Computed values

| Formula | Space group | Case | Theory | Remark | Result | experiment |
|---|---|---|---|---|---|---|
| orthorhombic Ca1 O3 Ti1 | No. 74 | - | DFT (PBEsol) | - | lowest optical phonon frequency at Γ (imaginary shown as negative) -44.80 1/cm | - |
| monoclinic Ga1 N4 Sc2 Y1 | No. 12 | at the lattice parameters of Sc2InGaN4 | HISS | - | calculated minimum vertical band gap 2.714 eV | - |
| TaAl3 | Pm-3m | - | PET-OMAD-S (machine-learned potential) | - | E_f -0.14 eV atom⁻¹ | TaAl3 (I4/mmm): formation enthalpy -95.3 kJ/mol, or -0.247 eV/atom (298 K, Knudsen effusion mass spectrometry) |
| tetragonal As1 Be1 Li1 | No. 129 | - | r2SCAN meta-GGA | - | E_f -0.60 eV atom⁻¹ | - |
| KAgPbF6 | P312 | - | BEEF-vdW | - | E_f -2.11 eV atom⁻¹ | - |
| monoclinic Cr1 Nb1 O6 Sr2 | No. 12 | - | r²SCAN+rVV10 | not the ground state | maximum site-projected spin moment 2.486 μ_B | - |
| VNb5 | Cmmm | at 7.5 GPa | DFT (PBEsol) | - | calculated E_gap 0.00 eV | - |
| tetragonal Pt1 Zn3 | No. 139 | - | DFT (PBEsol) | - | density of electronic states g(E) within roughly 0.2 eV on either side of the Fermi level 0.226 states/eV per atom; average Fermi velocity 9.575 10⁵ m/s; isotropically averaged Drude plasma energy 6.642 eV; unscreened plasma energy in the basal plane 7.266 eV; Drude ħω_p (c-axis component) 5.172 eV; product of resistivity and electron mean free path, averaged over directions 11.54 10⁻¹⁶ Ω m² | - |
| trigonal Na2 Ni1 O2 | No. 164 | - | DFT (PBEsol) | - | lattice parameter along the a axis 3.067 Å; c-axis lattice parameter 8.343 Å; D_calc 3.340 g/cm3; average distance from each atom to its closest neighbor 2.115 Å | - |
| monoclinic C3 Ta2 W2 | No. 12 | - | HSE06 hybrid DFT | - | calculated E_gap 0.00 eV | - |
| orthorhombic Au1 Bi1 Cs1 K1 | No. 40 | - | r2SCAN meta-GGA | - | E_f -0.52 eV atom⁻¹ | - |
| rhombohedral S2 Se2 Te1 Zn5 | No. 160 | (10-10) biaxial strain, ε = +1.5% | HSE06 hybrid DFT | - | average volume per atom 23.4 Å3/atom | - |
| half-Heusler TiIrAs | F-43m | +0.5% biaxial strain in the (001) plane | mBJ | - | calculated E_gap 1.21 eV | - |
| cubic Co1 Ga1 Ge1 | No. 216 | - | DFT-LDA | - | density of electronic states g(E) within roughly 0.2 eV on either side of the Fermi level 0.623 states/eV per atom; average Fermi velocity 6.078 10⁵ m/s; GH 48.20 GPa; Hill Young's modulus EH 131.0 GPa; c11 210.2 GPa; c12 126.4 GPa | - |
| monoclinic Ag1 Al1 | No. 6 | - | DFT (PBEsol) | - | resistivity ρ at 300 K 11.7 uOhm cm | - |
| cubic Cd1 S4 Zn3 | No. 221 | - | SevenNet-0 (machine-learned potential) | - | max. Γ phonon freq. (computed cell) 281.0 1/cm | - |
| tetragonal Mo1 Si2 | No. 123 | at the lattice parameters of FeSi2 | HSE06 hybrid DFT | - | lowest optical phonon frequency at Γ (imaginary shown as negative) 224.4 1/cm | - |
| orthorhombic Sb2S3 | - | uniaxial [001] strain of +2% | HSE06+D3 | without LO-TO splitting | ω_max(Γ) 363 1/cm | - |
| monoclinic Ba2 La2 O2 S3 | No. 12 | at the lattice parameters of Sr2La2O2S3 | MGGAC | - | calculated minimum vertical band gap 2.921 eV | - |
| triclinic Al1 Cu2 In1 S2 Se2 | No. 1 | - | TM | - | harmonic average of the effective mass of holes over crystal directions 0.472 m0 | - |
| marcasite CoS2 | - | - | DFT (PBEsol) | - | D_calc 5.002 g/cm3; average distance from each atom to its closest neighbor 2.195 Å; lattice parameter along the a axis 4.440 Å; cell parameter along the b axis 5.399 Å; c-axis lattice parameter 3.409 Å; average distance from the S site to its 3 nearest neighbors 2.224 Å | CoS2 (Pa-3): density 4.8213 g/cm³ (300 K) |
| monoclinic Bi1 Li1 O2 | No. 15 | - | revM06 | - | calculated E_gap 4.31 eV | - |
| monoclinic Ga1 Li2 Mg2 O6 Tl1 | No. 5 | +1.5% (001) biaxial strain, out-of-plane dimension fixed | MACE-MPA-0 (machine-learned potential) | - | elastic strain energy 3.786 meV/atom; mean in-plane stress (negative in compression) 3.776 GPa | - |
| Cu2GaZn3 | P-4m2 | on the lattice of Cu2GaAl3 | HSE06 hybrid DFT | - | density of electronic states g(E) within roughly 0.2 eV on either side of the Fermi level 0.288 states/eV per atom | - |
| VRuPtAu | Pmmm | - | PET-OMat-S (machine-learned potential) | - | E_f -0.09 eV atom⁻¹ | - |
| Pb2MgSSe2 | Imm2 | -0.75% uniaxial strain along [100] | DFT-LDA | - | elastic strain energy 0.327 meV/atom; tension-positive uniaxial stress -0.565 GPa | - |
| tetragonal In5 P3 Sb2 | No. 119 | - | DFT (PBEsol) | - | average volume per atom 28.9 Å3/atom | - |
| monoclinic Ca1 La1 Li1 S3 | No. 12 | at the lattice parameters of CaYLiS3 | DFT (PBEsol) | without LO-TO splitting | ω_max(Γ) 414 1/cm | - |
| monoclinic Al8 Ca1 Cd1 O14 | No. 5 | - | r2SCAN meta-GGA | - | max. Γ phonon freq. (computed cell) 933.3 1/cm; excess enthalpy over a mechanical mixture of C2/c CaAl4O7 and C2/c CdAl4O7 1.982 meV/atom | - |
| monoclinic Br1 H4 I1 Rb6 | No. 12 | - | r²SCAN+rVV10 | - | E_f -0.83 eV atom⁻¹ | - |
| tetragonal Ce1 O4 Sn1 | No. 129 | 2/2 SL | mTASK | - | harmonic average of the effective mass of holes over crystal directions 1.241 m0 | - |
| monoclinic As1 In3 S3 | No. 8 | - | HSE06 hybrid DFT | - | average volume per atom 28.4 Å3/atom | - |